crystal & symmetry & functional & result & experiment \\
\hline
CuAsS & P-3m1 & r2SCAN & crystallographic density D$_{x}$ 4.912 g cm⁻³; avg. NN distance r$_{NN}$ 2.262 Å; cell length a 3.758 Å; cell length c 9.428 Å; ⟨d⟩ from the S site to its 4 NNs 2.236 Å & CuAsS (lautite, Pna21): density = 4.9 g/cm³ \\
Mg$_{2}$CuAgSb$_{2}$ & P-4m2, No. 115 & r2SCAN & crystallographic density D$_{x}$ 6.014 g cm⁻³; avg. NN distance r$_{NN}$ 2.715 Å; mean bond length at the Ag site for 8-fold coordination 2.798 Å; mean bond length at the Cu site for 8-fold coordination 2.703 Å & - \\
Pb2MgSnSe4 & P2/m & r2SCAN & crystallographic density D$_{x}$ 6.779 g cm⁻³; avg. NN distance r$_{NN}$ 2.920 Å; cell length a 7.306 Å; lattice parameter b 4.214 Å; cell length c 7.357 Å; interaxial angle β in the conventional cell 109.2 ° & - \\
ScZn$_{2}$ & Fd-3m, No. 227 & r2SCAN & crystallographic density D$_{x}$ 5.875 g cm⁻³; avg. NN distance r$_{NN}$ 2.749 Å; cell length a 7.351 Å; d$_{min}$(Zn–any atom) 2.599 Å & - \\